Calculations on Sr4CuGa3 [Pmm2] with DFT-r2SCAN yield a resistivity times mean free path along worst axis of 73.0 ×10⁻¹⁶ Ω m². Calculations on niobium triselenide [P21/m] with r2SCAN+rVV10 yield a resistivity times mean free path along worst axis of 94.5 ×10⁻¹⁶ Ω m². Calculations on W2Co3Ir3 [Pm] with DFT-r2SCAN yield a resistivity times mean free path along worst axis of 33.2 ×10⁻¹⁶ Ω m². With DFT-r2SCAN, we obtain for CuAg5Ga4 [C2/m] a resistivity times mean free path along worst axis of 21.2 ×10⁻¹⁶ Ω m². Calculations on Fe3Ta2S8 [Pbam] with DFT-r2SCAN yield a resistivity times mean free path along worst axis of 925 ×10⁻¹⁶ Ω m² and a spin polarisation of current of -100 %. With DFT-r2SCAN, we obtain for SrY5Mg6 [Immm] a resistivity times mean free path along worst axis of 21.5 ×10⁻¹⁶ Ω m² and a spin polarisation of current of 3 %. With DFT-r2SCAN, we obtain for Ba3Pd3Ge [Cmcm] a resistivity times mean free path along worst axis of 50.0 ×10⁻¹⁶ Ω m². With DFT-r2SCAN, we obtain for LuPtGa [Pnma] a resistivity times mean free path along worst axis of 22.9 ×10⁻¹⁶ Ω m².